First-principles data

r²SCAN gives RuMn₃Sc₂ (P6₃/mmc, no. 194) an Im ε_inter at ħω = 3 eV of 17 and an Im ε_inter at ħω = 5 eV of 8.2.
r²SCAN predicts that AlTiSi (Cmcm, no. 63) has an Im ε_inter at ħω = 0.5 eV of 36, an Im ε_inter at ħω = 0.75 eV of 23, an Im ε_inter at ħω = 1 eV of 23, an Im ε_inter at ħω = 1.25 eV of 25, an Im ε_inter at ħω = 1.5 eV of 23 and an Im ε_inter at ħω = 2 eV of 21.
r²SCAN predicts that AlZrGe (Cmcm, no. 63) has an Im ε_inter at ħω = 3 eV of 20 and an Im ε_inter at ħω = 5 eV of 13.
r²SCAN gives PdRh₂Zr (P4/mmm, no. 123) an Im ε_inter at ħω = 0.5 eV of 24, an Im ε_inter at ħω = 0.75 eV of 39, an Im ε_inter at ħω = 1 eV of 36, an Im ε_inter at ħω = 1.25 eV of 33, an Im ε_inter at ħω = 1.5 eV of 23 and an Im ε_inter at ħω = 2 eV of 17.
r²SCAN gives La2IrAu (R-3m) an Im ε_inter at ħω = 0.5 eV of 60, an Im ε_inter at ħω = 0.75 eV of 18, an Im ε_inter at ħω = 1 eV of 14, an Im ε_inter at ħω = 1.25 eV of 22, an Im ε_inter at ħω = 1.5 eV of 27 and an Im ε_inter at ħω = 2 eV of 14.
r²SCAN gives CoNi4Ga5 (P4/mmm) an Im ε_inter at ħω = 3 eV of 8.4 and an Im ε_inter at ħω = 5 eV of 8.7.
r²SCAN gives In₄Au₃La (P4/mmm, no. 123) an Im ε_inter at ħω = 3 eV of 14 and an Im ε_inter at ħω = 5 eV of 4.8.
r²SCAN gives B₆C (R3̄m, no. 166) an Im ε_inter at ħω = 3 eV of 10 and an Im ε_inter at ħω = 5 eV of 2.0.
r²SCAN gives GaPdSrGe₂ (I4̄m2, no. 119) an Im ε_inter at ħω = 3 eV of 13 and an Im ε_inter at ħω = 5 eV of 7.9.
r²SCAN predicts that ZnCuPt₃ (C2/c, no. 15) has an Im ε_inter at ħω = 0.5 eV of 69, an Im ε_inter at ħω = 0.75 eV of 53, an Im ε_inter at ħω = 1 eV of 40, an Im ε_inter at ħω = 1.25 eV of 31, an Im ε_inter at ħω = 1.5 eV of 27 and an Im ε_inter at ħω = 2 eV of 21.
r²SCAN predicts that Ru₃Hf₃GeAs₂ (P6̄2m, no. 189) has an Im ε_inter at ħω = 0.5 eV of 24, an Im ε_inter at ħω = 0.75 eV of 26, an Im ε_inter at ħω = 1 eV of 15, an Im ε_inter at ħω = 1.25 eV of 20, an Im ε_inter at ħω = 1.5 eV of 20 and an Im ε_inter at ħω = 2 eV of 25.
r²SCAN gives TaY₂B₆ (P6/mmm, no. 191) an Im ε_inter at ħω = 0.5 eV of 5.3, an Im ε_inter at ħω = 0.75 eV of 6.5, an Im ε_inter at ħω = 1 eV of 10, an Im ε_inter at ħω = 1.25 eV of 12, an Im ε_inter at ħω = 1.5 eV of 16 and an Im ε_inter at ħω = 2 eV of 18.
r²SCAN predicts that Al₃Ho (R3̄m, no. 166) has an Im ε_inter at ħω = 3 eV of 19 and an Im ε_inter at ħω = 5 eV of 7.2.
r²SCAN gives AgRu₂Y₆ (Immm, no. 71) an Im ε_inter at ħω = 3 eV of 12 and an Im ε_inter at ħω = 5 eV of 5.5.
r²SCAN predicts that Au₄ZrSc₅ (P4/mmm, no. 123) has an Im ε_inter at ħω = 3 eV of 7.9 and an Im ε_inter at ħω = 5 eV of 6.5.
r²SCAN gives InTi₂S (R3m, no. 160) an Im ε_inter at ħω = 3 eV of 13 and an Im ε_inter at ħω = 5 eV of 9.4.